Simulation summary

Task: estimate the MACE-MPA-0 (machine-learned potential) result for Ge8PbSn3 (space group P3m1) (-1.5% biaxial strain in the (11-20) plane).
Answer: mean atomic volume 27.1 Å^3/atom

Q: What does r²SCAN+D3(BJ) give for C3Hf3Ta2V (space group P3m1)?
A: The mean atomic volume is 14.3 Å^3/atom.